Computed values

ordered Hf₀.₅Zr₀.₅O₂ (Pc, #7), substitutional C impurity at the O site (C(O)), on the O site with 2 Hf + 2 Zr neighbours at a mean 2.19 Å, net spin 0 μB at charge +2 and 1 μB at charge +1, in a metastable form at charge +1 | r²SCAN (remark: it has rearranged away from the named sites; one charge is never the lowest (negative U); the host also self-traps holes; such energies were too low in their lab check) | vertical optical emission energy, defect to valence band, charge +1 before capture 2.56 eV